First-principles data

## KBa2I5 [P21/c, #14]
r2SCAN+rVV10 results
net spin moment: 0.0 Bohr magnetons per atom

## Au3In20CrSe32 [Fmm2, #42]
r2SCAN+rVV10 results
remark: the magnetic order is undecided
net spin moment: 0.0 Bohr magnetons per atom

## LaZn3Ge [Cmcm, #63]
r2SCAN+rVV10 results
net spin moment: 0.0 Bohr magnetons per atom

## Na5ICl4 [R-3m]
r2SCAN results
net spin moment: 0.0 Bohr magnetons per atom

## OsIrAl2 [Fm-3m, #225]
r2SCAN results
net spin moment: 0.0 Bohr magnetons per atom

## Zr2TaOs5B2 [P4/mbm]
r2SCAN results
net spin moment: 0.0 Bohr magnetons per atom

## Mg2CoV2O8 [Cmce]
r2SCAN+U results
remark: the magnetic order is undecided
net spin moment: 0.2 Bohr magnetons per atom

## Li5Ni7O12 [P1, #1]
r2SCAN results
remark: the magnetic order is undecided
net spin moment: 0.1 Bohr magnetons per atom

## Cr3Ni7 [C2/m, #12]
r2SCAN results
net spin moment: 0.0 Bohr magnetons per atom

## WTe4Cl6 [C2/c, #15]
r2SCAN+rVV10 results
remark: the magnetic order is undecided
net spin moment: 0.0 Bohr magnetons per atom

## farringtonite-type MgCo2(PO4)2
r2SCAN results
net spin moment: 0.0 Bohr magnetons per atom

## LaCu3Cr4O12 [Im-3, #204]
r2SCAN results
net spin moment: 0.0 Bohr magnetons per atom

## Cd15Be8TaO24 [P1]
r2SCAN results
net spin moment: 0.0 Bohr magnetons per atom

## Rh6Al19 [C2/m, #12]
r2SCAN results
net spin moment: 0.0 Bohr magnetons per atom

## Cu2Al2Se3S [C2, #5]
B3LYP results
net spin moment: 0.0 Bohr magnetons per atom

## Hf15TiO32 [Im-3m]
r2SCAN results
net spin moment: 0.0 Bohr magnetons per atom

## MnCo2Ga8 [I4/mmm, #139]
r2SCAN results
net spin moment: 0.3 Bohr magnetons per atom

## scheelite-type dysprosium orthoniobate
r2SCAN results
remark: 4f moments left out
net spin moment: 0.0 Bohr magnetons per atom

## Ca2CrNbO6 [P21/c, #14]
r2SCAN+U results
net spin moment: 0.0 Bohr magnetons per atom

## La2C2Se [C2/c, #15]
HSE06 results
net spin moment: 0.0 Bohr magnetons per atom

## FeAl7W8O32 [Cm]
r2SCAN+U results
remark: the magnetic order is undecided
net spin moment: 0.1 Bohr magnetons per atom

## Li2CuIn2 [R-3m, #166]
r2SCAN results
net spin moment: 0.0 Bohr magnetons per atom

## Sc3Ni2Si3 [Cmcm, #63]
r2SCAN+rVV10 results
net spin moment: 0.0 Bohr magnetons per atom

## TmMnO3 [Pnma]
r2SCAN results
remark: 4f moments left out
net spin moment: 0.0 Bohr magnetons per atom